With PBEsol (partly with r²SCAN force constants) + T-matrix and Boltzmann transport, we obtain for Ti on Si's site in 3C-SiC (F-43m) (neutral) (remark: the same calculation in r2SCAN missed its lab check; may not be converged in the phonon mesh; from a small supercell, whose images affect the defect strongly) a defect concentration giving ΔκL/κL,0 = −10% at room temperature of 6.6e+18 per cm³ and a defect concentration giving ΔκL/κL,0 = −50% at room temperature of 1.3e+20 per cm³.